With r²SCAN, we obtain for the SrSi/N-terminated diamond(001) contact an interface energy of 2.21 J/m².
With r²SCAN, we obtain for MoSi2 on BP(110) an interface energy of 2.18 J/m².
Calculations on the TaPd3/β-Ga2O3(-201) contact with r²SCAN yield an interface energy of 0.58 J/m².
With r²SCAN, we obtain for the Mo2N/InGaP2(001) contact an interface energy of 1.09 J/m².
Calculations on the ZrRu/In2AsP(001) contact with r²SCAN yield an interface energy of -0.14 J/m².
Calculations on the Pt2Ga3/InAlAs2(001) contact with r²SCAN yield an interface energy of 0.88 J/m².
With r²SCAN, we obtain for the VGe2/AlP(001) contact an interface energy of 1.20 J/m².
With r²SCAN, we obtain for LaPt5 on ZnTe(110) an interface energy of 0.41 J/m².